| Compound | Symmetry | System | Theory | Mean surface energy [J/m²] | Mean tensile surface stress averaged over directions [N/m] |
|---|---|---|---|---|---|
| (001) Y$_{2}$Sc$_{4}$Al$_{3}$C$_{3}$ surface | C2/c, no. 15 | terminated by 3 Al, with Y beneath and, on the other side, Y-terminated, with 2 Sc beneath | r2SCAN meta-GGA | 1.29 | 0.3 |
| (01$\bar{1}$2) Ca$_{2}$MnIr$_{3}$ surface | R$\bar{3}$m, no. 166 | MnIr-terminated, with Ca beneath and, on the other side, Ca-terminated, with 2 Ir beneath | r2SCAN meta-GGA | 1.52 | 1.6 |